Calculated properties

Compound & Symmetry & Case & Method & Result \\
\hline
SrNi2P2 & I4/mmm & - & SevenNet-l3i5 (machine-learned potential) & lowest optical phonon frequency at Γ (imaginary shown as negative) 21.14 cm-1 \\
CrTi2HfN4 & R3m & at 8 GPa & PBEsol+DMFT & largest long-lived d-shell local moment in the paramagnetic state 1.755 μB; largest instantaneous d-electron local moment 2.342 μB \\
CsRbK$_2$Sr$_4$Bi$_4$ & I4mm & - & GGA-PBEsol & mean atomic volume 46.1 A^3/atom \\
CaC2 & I4/mmm & - & GW (G0W0@LDA) & calculated electronic band gap 3.07 eV \\
Pb$_2$Hf$_2$ZrO$_8$ & C2/m & at 5 gigapascals & HSE06+BSE & 589 nm reflectivity 16.31 %; refractive index at 589 nm 2.355 \\
Ta$_2$V$_4$FeIr & Pm & uniaxially strained by +1% along [010] & r2SCAN meta-GGA & cell parameter a 4.837 Å; length of lattice vector b 4.853 Å; length of lattice vector c 4.863 Å; mass per unit volume 11.84 g/cm3; ⟨d$_{NN}$⟩ 2.464 Å; distance from iridium to the closest atom in its first coordination shell 2.678 Å \\
PbZn2O3 & Immm & at 5 GPa & HSE06 hybrid DFT & calculated minimum vertical band gap 2.879 eV; m$_h$* (harmonic average over directions) 0.681 m_0 \\
Ni$_2$SSe & P$\bar{4}$m2 & - & PET-OMat-S (machine-learned potential) & mean atomic volume 17.3 A^3/atom \\
Y$_2$ScIrAl$_3$Sn$_2$ & Amm2 & - & HSE06 hybrid DFT & enthalpy of formation -0.90 eV/atom \\
Ag$_4$HF$_3$ & Pm$\bar{3}$m & - & HSE06 hybrid DFT & mass per unit volume 6.885 g/cm3; ⟨d$_{NN}$⟩ 2.453 Å; cell parameter a 4.906 Å; average distance from the Ag site to its 6 nearest neighbors 2.453 Å \\
CI$_4$ & I$\bar{4}$2m & - & HSE06+D3 & calculated electronic band gap 2.17 eV \\
CaOF & C2/m & +3.6% (001) biaxial strain & HSE06 hybrid DFT & calculated electronic band gap 5.71 eV \\